- MoRh<sub>2</sub>Al (P4/mmm): TM mean density of states in a window of roughly ±0.4 eV centred on E<sub>F</sub> 0.453 states/eV per atom
- BaSrPo2 (P4/mmm): HSE12s (remark: doubtful: it includes the strain energy of another functional's geometry) formation energy referenced to the Fm-3m phases of BaPo and SrPo 21.18 meV per atom
- RbHoS<sub>2</sub> (R-3m): r2SCAN (remark: not the ground state) formation energy from the elements -2.22 eV/atom
- (110) La<sub>3</sub>Cu surface (P4/mmm), 5.1 Å film: r2SCAN work function φ 2.75 eV
- Nb8RuAl3C4 (Imm2): PBEsol mean density of states in a window of roughly ±0.4 eV centred on E<sub>F</sub> 0.415 states/eV per atom
- Li<sub>2</sub>IrSi<sub>3</sub> (P6<sub>3</sub>/mmc): HSE06 calculated electronic band gap 0.00 eV; vs measured: Li2IrSi3 (phase not stated): band gap = 0 eV (a metal, no gap)
- (001) PtNiZn<sub>3</sub> surface (C2/c), 8.6 Å film: HSE06 mean density of states in a window of roughly ±0.2 eV centred on E<sub>F</sub> 0.293 states/eV per atom
- ordered Sn<sub>0.25</sub>Si<sub>0.75</sub> (P3m1): r2SCAN mean density of states in a window of roughly ±0.4 eV centred on E<sub>F</sub> 0.096 states/eV per atom
- Hf2NiC (Cmcm), (110) surface, 16.4 Å film: HSE06 work function φ 3.35 eV
- BaPtPd<sub>2</sub> (C2/m), neutral N interstitial, 36-atom cell, from the pure elements: TM (remark: doubtful: it includes the strain energy of another functional's geometry) formation energy 1.19 eV
- SrNi<sub>6</sub>P<sub>2</sub> (P4/mmm), neutral Ni vacancy (12-fold site), 36-atom cell: PBEsol mean density of states in a window of roughly ±0.4 eV centred on E<sub>F</sub> 1.052 states/eV per atom, spin polarization around the Fermi energy -8.41 %, largest local spin magnetic moment μ<sub>spin</sub> 0.401 μB
- (100) MgCdSSe surface (Pmn2<sub>1</sub>), 10.4 Å film: r2SCAN calculated electronic band gap 2.65 eV
- (100) HfGeO<sub>4</sub> surface (P-42<sub>1</sub>m), 6.9 Å film: MACE-MPA-0 (machine-learned potential) specific surface energy 0.90 J/m2
- (110) Nb<sub>5</sub>Mo<sub>4</sub>Fe surface (P4/mmm), 9.0 Å film: HISS (remark: doubtful) work function φ 4.59 eV
- SbSeCl (R-3m), substitutional Pb impurity at the Sb site, 1 in 8: LDA (remark: doubtful: it includes the strain energy of another functional's geometry) substitution energy E<sub>sub</sub> 0.11 eV
- ordered Zr<sub>0.5</sub>Ti<sub>0.5</sub>O<sub>2</sub> (Pmc2<sub>1</sub>): HSE06 threshold energy for strong absorption (10 per micrometer) 4.993 eV, reflectivity R(λ = 589 nm) 12.50 %, refractive index at 589 nm 2.094, extinction coefficient at 589 nm 0.000, refractive index at 193 nm 2.308, extinction coefficient at 193 nm 0.995; vs measured: Zr0.5Ti0.5O2 (Pbcn): refractive index = 2.2 (film, at 500 nm)
- In<sub>2</sub>GaN<sub>3</sub> (P31m), neutral N vacancy (next to 1 Ga and 3 In), 36-atom cell: PBEsol reflectivity R(λ = 589 nm) 25.06 %, refractive index at 589 nm 2.882, extinction coefficient at 589 nm 0.560, refractive index at 193 nm 2.075
- Hf<sub>2</sub>Nb<sub>2</sub>TiC<sub>5</sub> (R3m): r2SCAN+SOC mean density of states in a window of roughly ±0.4 eV centred on E<sub>F</sub> 0.272 states/eV per atom
- Sc2Rh4ZnSn (R-3m): PET-OMat-S (machine-learned potential) mean atomic volume 16.0 Å³/atom
- Ir<sub>4</sub>Co<sub>6</sub>AgRh (Fmm2): r2SCAN net magnetization 1.04 Bohr magnetons per atom
- (100) Ti<sub>4</sub>Co surface (I4/m), 10.5 Å film: r2SCAN mean density of states in a window of roughly ±0.2 eV centred on E<sub>F</sub> 1.099 states/eV per atom
- Sn<sub>3</sub>Ge<sub>3</sub>STe<sub>5</sub> (P1): PBEsol lattice parameter a 4.246 Å, b lattice parameter 7.483 Å, cell parameter along the c axis 11.27 Å
- (010) ScHf<sub>2</sub>NiCu<sub>2</sub>Al<sub>3</sub> surface (Amm2), 22.3 Å film: HSE06 (remark: doubtful: it includes the strain energy of another functional's geometry) specific surface energy 2.21 J/m2
- HfZr4NbN6 (P3m1), H substituting for N (site 6 of 6), 1 in 18: TM mean density of states in a window of roughly ±0.4 eV centred on E<sub>F</sub> 0.319 states/eV per atom